Compound; Space group; Case; Method; Remark; Result
wurtzite AlN; P63mc; S on N's site next to interstitial N, in its lowest form at each charge; DD-r2SCAN; "the pair may not be bound; not checked against measurements"; "ΔV_rel (q = +1, EF = EV) 17.8 Å³; relaxation volume in charge state +1 with the Fermi level at the conduction band minimum 24.8 Å³; strain derivative of the defect formation energy, dE_f/dε, for biaxial tension in the (001) plane, q = +1, EF at the VBM -328 meV/%; minimum ∂E_form/∂ε over orientations, uniaxial tension along [100] with lateral relaxation, charge state +1, Fermi level at Ev -150 meV/%; maximum strain derivative of the defect formation energy over orientations, uniaxial tension along [100], charge state +1, Fermi level at the VBM -51 meV/%"
reaction Al(N(CH3)2)3* → Al(N(CH3)2)2* + N(CH3)2* on Al-terminated RuAl(100) precovered with 2.5 (Cp) per nm²; -; periodic surface cell of 1.61 square nanometres; rev-vdW-DF2; -; "stretched Al-N bond length in the TS geometry (bond breaking) 2.80 angstrom; ν‡ (magnitude of the imaginary frequency, fixed slab) 64 cm-1; net Bader charge of the adsorbate at the transition state -0.13 e; ΔZPE‡ (forward) -0.10 eV"
Ni2Si; Pnma; Co2Si-type cell with c > a > b, [100] shear loading on (010), otherwise stress-free; RPBE; -; "τ_true(γ = 1.4%) 0.95 GPa; τ_true(γ = 3.5%) 2.34 GPa; τ_true(γ = 7%) 4.27 GPa; τ_true(γ = 10.5%) 5.39 GPa; τ_true(γ = 14%) 5.70 GPa; τ_true(γ = 17.5%) 5.86 GPa"
Zr atom occupying an W site in amorphous W36Si14N50; -; sample mean, one value per site; RPBE on r2SCAN geometries; "not checked against measurements; a learned potential made the glass; sites were chosen for an easy hop of the host's atom"; ΔE‡ for the hop into a neighboring W vacancy 1.23 eV
reaction 7 Al(CH3CH(CH2)CH3)3(g) + 2 Ni(CH2CHCH2)2(g) → Ni2Al3(s) + 4 Al(CH3CH(CH2)CH3)2(CH2CHCH2)(g) + 13 CH3C(CH2)CH3(g) + 13/2 H2(g); -; -; optB88-vdW//rev-vdW-DF2; this method missed its lab check, putting depositions too far uphill; "reaction energy without zero-point or thermal corrections 4.64 eV; free energy change of the reaction at 200 °C, 1 bar of each gas -7.31 eV; free energy change of the reaction at 300 °C, 1 bar of each gas -9.43 eV; free energy change of the reaction at 400 °C, 1 bar of each gas -11.56 eV"
m-HfO2; -; nearest-neighbor Nb_Hf–Y_Hf pair, charge -1, spin 1/2, about C1 symmetry, nucleus: Y with 7 O at 2.17 to 2.36 Å, part of the defect, 3.3 Å from the atom with the most spin; r2SCAN on HSE06 geometries; "hardly checked against measurements for such a metal; the isotropic part lacks core polarization"; "⁸⁹Y isotropic hyperfine coupling constant -1.25 MHz; A_dip(⁸⁹Y) (A∥ = A_iso + 2A_dip) -0.15 MHz"
amorphous In-Ga-Zn oxide (In:Ga:Zn = 3:1:1); -; "Zn atom (bonded to 4 O; 4.00 Å from the defect) at an O vacancy holding two H (charge +2; as one H on metal and a hydroxyl; the missing O was bonded to 4 In; nearest metals In at 2.1 Å, In at 2.5 Å, In at 2.6 Å, In at 3.1 Å and In at 3.7 Å)"; r2SCAN; "not checked against measurements; a learned potential made the glass; without the cell's charged background, about 0.2 eV higher per unit of positive charge; with the core hole its sign may differ"; "initial-state Zn 1s core-level binding energy shift relative to the Zn average in the defect-free film 0.47 eV; Zn 1s binding energy shift without final-state effects, relative to the same atom in the absence of the defect 0.41 eV"
otherwise H-terminated Ge(110); -; band of the Ge-H stretch of GeH bonded to three Ge (2 modes per cell) beside the reacting site before the step Si2H6(g) → Si2H5* + H* (at two bonded surface atoms (bare Ge and bare Ge)), slab model with a cell area of 1.4 nm²; r2SCAN+rVV10; -; "average length of the bonds undergoing the stretching vibration 1.547 angstrom; k∥ (Cartesian, interatomic, along the bond) 14.5 eV/Å²"